Simulation summary

r²SCAN run on Ba2SrO3 in No. 71 finished: average on-site force constant of Ba = 93 N/m, average on-site force constant of Sr = 98 N/m, average on-site force constant of O = 64 N/m
r²SCAN run on ScSe2 in No. 12 finished: average on-site force constant of Sc = 110 N/m, average on-site force constant of Se = 115 N/m
r²SCAN run on TlP5 in Pmc21 finished: average on-site force constant of Tl = 24 N/m, average on-site force constant of P = 184 N/m
r2SCAN+rVV10 run on Ag2SnTe2S in No. 36 finished: average on-site force constant of Ag = 49 N/m, average on-site force constant of Sn = 155 N/m, average on-site force constant of Te = 105 N/m, average on-site force constant of S = 104 N/m
r²SCAN run on LaAsO4 in I41/a finished: average on-site force constant of La = 184 N/m, average on-site force constant of As = 752 N/m, average on-site force constant of O = 243 N/m
r²SCAN run on Cu2CdSnSe2S2 in C2 finished: average on-site force constant of Cu = 56 N/m, average on-site force constant of Cd = 87 N/m, average on-site force constant of Sn = 187 N/m, average on-site force constant of Se = 123 N/m, average on-site force constant of S = 135 N/m
r2SCAN+U run on CoP2O6 in No. 15 finished: average on-site force constant of Co = 188 N/m, average on-site force constant of P = 1011 N/m, average on-site force constant of O = 392 N/m
r2SCAN+U+rVV10 run on Sr3Fe2O5Br2 in I4/mmm finished: average on-site force constant of Sr = 109 N/m, average on-site force constant of Fe = 269 N/m, average on-site force constant of O = 162 N/m, average on-site force constant of Br = 61 N/m
r2SCAN+rVV10 run on MnPS4 in No. 12 finished: average on-site force constant of Mn = 247 N/m, average on-site force constant of P = 176 N/m, average on-site force constant of S = 147 N/m
r²SCAN run on InIrSe3 in No. 12 finished: average on-site force constant of In = 121 N/m, average on-site force constant of Ir = 273 N/m, average on-site force constant of Se = 153 N/m
r²SCAN run on Cu2RhF6 in No. 58 finished: average on-site force constant of Cu = 132 N/m, average on-site force constant of Rh = 532 N/m, average on-site force constant of F = 115 N/m
r2SCAN+U run on Ba6Ni5O15 in No. 155 finished: average on-site force constant of Ba = 105 N/m, average on-site force constant of Ni = 472 N/m, average on-site force constant of O = 182 N/m